When tetragonal VZn [P4/mmm, No. 123] is calculated with r²SCAN, the cell volume per atom is 14.4 Å³/atom.
When orthorhombic POI3 [Pnma, No. 62] is calculated with r²SCAN+D4, the crystallographic density Dx is 4.06 g/cm^3 and the E_hull (compound itself excluded from the hull) is 108 meV atom⁻¹.
We ran r²SCAN+rVV10 on orthorhombic Ba2Cu2NiS4 [Fddd, No. 70] (remark: the magnetic order is undecided) and found that its magnetic moment is 0.13 μ_B/atom.
When orthorhombic Sr5CaSn3 [Imm2, No. 44] is calculated with r²SCAN, the formation energy from the elements is -0.73 eV atom⁻¹.